Crystal & Symmetry & Case & experiment & Theory & Remark & me* [m_e] \\
\hline
TlNiScF6 & P312 & - & - & HSE06 & - & 3.33 \\
SnWO5 & C2 & +3% [010] uniaxial strain & - & MS2 & - & 1.37 \\
BeMg3Te4 & P-4m2 & - & - & PBEsol & - & 0.26 \\
TiZrO4 & C2/m & +3% uniaxial strain along [001], other dimensions held & - & v2-sregTM & doubtful & 3.02 \\
CaC2 & I4/mmm & (001)-plane biaxial strain: +1.5% & - & mBJ & - & 0.50 \\
Ag2CuPS4 & Ama2 & - & - & r2SCAN & - & 0.23 \\
RbInBiH & P3m1 & - & - & r²SCAN+rVV10 & doubtful: the gap is so narrow that the bands may be inverted & 0.03 \\
CdIn2GeP4 & I-42m & - & - & r2SCAN & - & 0.09 \\
C3H20N4O10 & Fmm2 & at 3 GPa & - & r²SCAN+D3(BJ)-ATM & - & 0.64 \\
SiO2 & P21/c & - & SiO2 (amorphous): electron mass 0.5 m_e (film, tunnelling effective mass, thermally grown thin oxide, Fowler-Nordheim tunnelling) & PBEsol & - & 0.58 \\
KHS & Pmc21 & - & - & HSE06 & - & 0.50 \\
Ge2PtSe2Te2 & C2/m & - & - & TASK & doubtful & 0.31 \\
C6H5NSe3 & P21/m & under 1 GPa & - & r2SCAN & - & 1.35 \\
Al3N2As & Cmc21 & (001) in-plane biaxial strain of +2.25%, no out-of-plane cell relaxation & - & TM & - & 0.34 \\
C4S6 & P21/c & (010)-plane biaxial strain: -3% & - & rVV10 & - & 1.71 \\
K2I3BrF2 & I4mm & - & - & r²SCAN+D3(BJ) & - & 0.39 \\
Na2ZnBr4 & Cmmm & (001)-plane biaxial strain: +2% & - & HSE06 & - & 0.38 \\
B8 BeSe & - & - & - & r2SCAN & - & 0.38 \\
LaSeH & P-6m2 & - & - & BEEF-vdW & - & 0.45 \\
AgTlGeF6 & F-43m & - & - & LDA & - & 0.83 \\
PbTaNO2 & Imma & - & - & BLYP & doubtful & 0.39 \\
monoclinic AlNbO4 & C2/m & +1.5% uniaxial strain along [010], other dimensions held & - & WC & - & 1.26 \\
La3CuZrS7 & P63 & - & - & PBEsol & - & 0.76 \\
K2Cd2STeSe & Cm & - & - & r2SCAN & - & 0.23 \\